First-principles data

Calculations on outward diffusion of S at the Si-terminated C54-TiSi2(111) surface (axes a < b < c, 1.5 S atoms/nm², from its most stable site 2.15 to 4.3 Å deep to that up to 2.15 Å deep) with r2SCAN+rVV10 on rescaled rev-vdW-DF2 geometries (remark: not checked against measurements; the clean surface is partly reconstructed; metastable, as a structure with a displaced host atom lies over 1 eV lower; the saddle leads to a state with a displaced host atom; not the effective barrier, as the route passes a lower minimum that would trap the atom) yield an ETS − EIS without zero-point energy of 0.07 eV.